- underdense amorphous InGaZnO$_{4}$ of density 5.53 g/cm³, O atom (neighbours Ga at 1.89 Å (which has 4 O), Zn at 1.95 Å (4 O), In at 2.18 Å (5 O), Zn at 2.21 Å (4 O); 2.48 Å from the defect) at an O vacancy holding one H (charge +1; as H on metal; the missing O was bonded to 1 Ga and 2 Zn; nearest metals Zn at 2.1 Å, Ga at 2.2 Å, Zn at 2.5 Å, Zn at 3.3 Å and Ga at 3.8 Å): LAK ΔSCF on r2SCAN geometries (remark: not checked against measurements; a learned potential made the glass; includes a lasting rearrangement of the glass; without the cell's charged background, about 0.2 eV higher per unit of positive charge) ΔE$_{B}$(O 1s) with respect to the pristine-film O average 0.64 eV
- amorphous SiO2 with 4.1 F per nm², O atom (in C4H12HfO4; bonded to C and Hf, and to Si of the surface) of reacted Hf(OMe)4 (split into C3H9HfO3 (on O) and CH3O (on Si)), coverage 0.69 per nm²: r2SCAN ΔSCF on r2SCAN+rVV10 geometries (remark: not checked against measurements; one small patch, and a learned potential made the glass; the surface is metastable, as it has a lower form; other products may be lower) O 1s binding energy shift relative to O bonded to C and Hf in gas-phase Hf(OMe)4 1.98 eV, initial-state part of the O 1s shift (relative to O bonded to C and Hf in gaseous Hf(OMe)4) 2.49 eV, final-state (screening) part of the O 1s shift (relative to O bonded to C and Hf in gaseous Hf(OMe)4) -0.51 eV